DFT results

luzonite AlGa3As4 (P-43m) by PET-OMAD-S (machine-learned potential) => bulk modulus 64 GPa
hexagonal LaCl3 by RPBE => bulk modulus 29 GPa; vs expt.: bulk modulus = 30.1 GPa